Task: estimate the HSE03 result for a two-dimensional (2D) nanosheet of SSeW.
Answer: calculated Eg^dir 2.075 eV